K3RbBeAs2 (potassium rubidium beryllium arsenide) (R3m, No. 160) was studied in r²SCAN+D3(BJ)-ATM, where its mean atomic volume equals 35 Å3/atom.